Within r2SCAN, the (211) surface of HoCrB4 in Pbam (ending in HoCrB4 over HoCrB4) is found to have an outer atoms move out from slab middle (Ho) of 0.07 Å and an outer atoms move out from slab middle (Cr) of -0.06 Å.

Within HSE06, the (101) surface of MnAlSi in I4mm (ending in Al over Mn, from the bulk band edges) is found to have an electron affinity of 2.6 eV.

Tellurium dissolved at low concentration in GdFeO3-type SrRuO$_{3}$ was studied in r2SCAN (remark: it replaces Ru; with a chemical potential of -1.27 eV for the replaced atom), where its heat of solution from its element equals -0.10 eV.

Within HSE06, V$_{Ti}$ in PbTiO$_{3}$ in C2/c (site multiplicity 4, Wyckoff letter e, coordinates 0 0.7 0.25) is found to have a transition level above valence band (0/-1) of 1.31 eV, a transition level below conduction band (0/-1) of 2.54 eV, a transition level above valence band (-1/-4) of 1.54 eV and a transition level below conduction band (-1/-4) of 2.31 eV.

As$_{Si}$ in SiSe$_{2}$ in I-42d was studied in r2SCAN+rVV10 with HSE06 band edges (remark: further charges may be stable), where its unpaired electrons (charge +1) equals 0.00, its unpaired electrons (charge 0) equals 1, its unpaired electrons (charge -1) equals 0.00 and its unpaired electrons (charge -3) equals 0.00.

Mg on La's site in LaAlO3 in Cmcm (site 8e at 0.33 0 0) was studied in r2SCAN with HSE06 band edges, where its emission width at 300 K (electron capture at charge 0) equals 0.71 eV.

Within r2SCAN, Mg$_{2}$MnTi$_{3}$S$_{8}$(01-12) surface in R-3m (terminated by half a plane of Mg over 2 S and, on the other side, terminated by half a plane of Mg over Ti$_{2}$S$_{4}$) is found to have a mean surface energy of 0.58 J/m² and a mean tensile surface stress averaged over directions of 0.9 N/m.

Zn$_{2}$TiO$_{4}$(101) surface in Imma (terminated by half a plane of Zn over Zn and 4 O) was studied in r2SCAN, where its tensile surface stress averaged over directions equals -1.6 N/m.